DFT results

formula, symmetry, functional, remark, excess enthalpy over a mechanical mixture of I4/m CrPd₄ and I4/m CrPt₄ [meV/atom], Hill-averaged Poisson ratio, "speed of sound (longitudinal, polycrystalline) [km s⁻¹]", transverse sound velocity v_t of the polycrystalline aggregate [km s⁻¹], Debye temperature Θ_D from the average sound velocity [K]
Pt₅Pd₃Cr₂, Pm, PBEsol, not the ground state, -11.39, 0.291, 4.308, 2.338, 319.5